Crystal  Symmetry  Method  Magnetization M [μB per atom]
LiRuO<sub>3</sub>  C2/m  r²SCAN  0.00
K3Mg2Cl7  I4/mmm  r2SCAN+rVV10  0.00
Rb<sub>2</sub>ZnFe<sub>2</sub>Te<sub>4</sub>  Ibam  r2SCAN+rVV10  0.00
Fe<sub>12</sub>CN<sub>2</sub>  P312  r²SCAN  2.12